amorphous In-Ga-Zn-O (In:Ga:Zn = 4:2:3), 12 non-hydroxyl O atoms (those within 4 Å of the defect) at interstitial H (charge -1; as a hydroxyl; nearest metals In at 2.3 Å, In at 2.5 Å, Zn at 2.5 Å, In at 2.6 Å and In at 2.8 Å) by r2SCAN meta-GGA (remark: not checked against measurements; a learned potential made the glass; metals trap two of the electrons, and in HSE06 such forms are almost never as stable as charge +1; without the cell's charged background, about 0.2 eV higher per unit of positive charge) → mean initial-state O 1s binding-energy shift (relative to the same atoms without the defect) 0.07 eV
low-density amorphous structure of InGaZnO₄ at 5.24 grams per cubic centimetre, 11 non-hydroxyl O atoms (those within 4 Å of the defect) at interstitial H (charge +1; as a hydroxyl; nearest metals Ga at 2.5 Å, Ga at 2.6 Å, Zn at 2.6 Å, In at 2.7 Å and Ga at 2.9 Å) by r2SCAN meta-GGA (remark: not checked against measurements; a learned potential made the glass; without the cell's charged background, about 0.2 eV higher per unit of positive charge) → mean initial-state O 1s binding-energy shift (relative to the same atoms without the defect) 0.17 eV
amorphous In-Ga oxide (In:Ga = 1:1), 11 O atoms (those within 4 Å of the defect) at an O vacancy (charge 0; the missing O was bonded to 2 In and 1 Ga; nearest metals In at 1.6 Å, In at 1.8 Å, Ga at 2.2 Å, Ga at 3.6 Å and Ga at 3.7 Å) by r2SCAN meta-GGA (remark: not checked against measurements; a learned potential made the glass) → mean initial-state O 1s binding-energy shift (relative to the same atoms without the defect) 0.00 eV
amorphous ternary oxide containing indium and zinc in a mole ratio of 1 to 5, 12 O atoms (those within 4 Å of the defect) at an O vacancy (charge +2; the missing O was bonded to 4 Zn; nearest metals Zn at 1.9 Å, Zn at 2.0 Å, Zn at 2.1 Å, Zn at 2.5 Å and Zn at 2.9 Å) by r2SCAN meta-GGA (remark: not checked against measurements; a learned potential made the glass; without the cell's charged background, about 0.2 eV higher per unit of positive charge) → mean initial-state O 1s binding-energy shift (relative to the same atoms without the defect) 0.03 eV